Computed values

| compound | space group | case | method | remark | result |
|---|---|---|---|---|---|
| LaHO₂ | P2₁/m | - | r2SCAN | - | computed minimum vertical band gap 4.595 eV |
| YUO₄ | P4/mmm | biaxially strained by +0.8% in the (001) plane | PBEsol | - | a 3.765 angstrom; lattice parameter c 5.284 angstrom; ρ_calc 8.667 g/cm3; average nearest-neighbor distance 2.278 angstrom; shortest Y–neighbor distance in the first coordination shell 2.334 angstrom; distance from Y to its farthest first-shell neighbor 2.334 angstrom |
| CdCrRh₂ | P4/mmm | - | r2SCAN | doubtful: a missing or small moment may come from starting with too little spin, or none | DOS near E_F (about ±0.2 eV) 0.821 states/eV per atom; isotropic shear modulus μ (Hill approximation) 89.64 GPa; Hill-averaged Young's modulus 233.4 GPa; stiffness matrix element C11 363.8 GPa; stiffness matrix element C12 91.57 GPa; stiffness matrix element C13 144.4 GPa |
| MgY₂SnO₆ | P-6m2 | - | SG4 | - | computed band gap E_g 1.16 eV |
| AuZn₅ | Cmmm | - | MACE-MPA-0 (machine-learned potential) | - | lowest q = 0 optical phonon frequency ν_opt (minus sign if imaginary) 56.43 cm^-1 |
| Cd3Zn5S6Te2 | P3m1 | - | HSE06 | - | computed minimum vertical band gap 1.166 eV |
| Co₃PtPd | R3m | AFM, alternating (11-20) planes | PBEsol | - | magnetic moment 0.00 Bohr magnetons per atom |
| PbCd₂ZnSe₄ | P1 | P1 ordering, 54% unlike pairs | HSE06 | - | energy per atom referenced to the Cm-ordered phase with 46% unlike pairs -6.081 meV atom⁻¹ |
| cesium tellurite | P321 | - | HSE06 | - | computed minimum vertical band gap 4.854 eV |
| LaNiSb | P6₃/mmc | +3.6% biaxial strain parallel to (10-10), zero out-of-plane strain | PET-OMat-S (machine-learned potential) | - | E_strain 30.80 meV atom⁻¹; average in-plane stress (tensile positive) 5.290 GPa |
| vanadium(V) oxide | I4/mmm | - | r2SCAN | - | effective mass of electrons 0.96 m₀ |
| V₄MoGe₃ | I4/mcm | - | PET-MAD-S 1.6 (machine-learned potential) | - | isotropic shear modulus μ (Hill approximation) 94.16 GPa; Hill-averaged Young's modulus 239.3 GPa; stiffness matrix element C11 342.4 GPa; stiffness matrix element C12 103.8 GPa; stiffness matrix element C13 95.20 GPa; stiffness matrix element C33 297.6 GPa |
| IrCuAl | Imma | - | PET-OMAD-S (machine-learned potential) | - | formation enthalpy -0.20 eV/atom |
| KBa₂O₆I | Fm-3m | - | PBEsol | - | compression modulus 83 GPa |
| V₄ZnC₂As | P-6m2 | - | mBEEF | - | computed band gap E_g 0.00 eV |
| hexagonal uranium disilicide | - | - | LDA | without LO-TO splitting | highest-frequency Γ mode without LO–TO splitting 478 cm^-1 |